First-principles data

## Mg2CaAs2 (space group P-3m1)
PBE results
mean electron effective mass: 0.37 m_e

## elemental mercury (space group P6/mmm)
r2SCAN results
remark: without LO-TO splitting
highest zone-center phonon frequency: 62 cm-1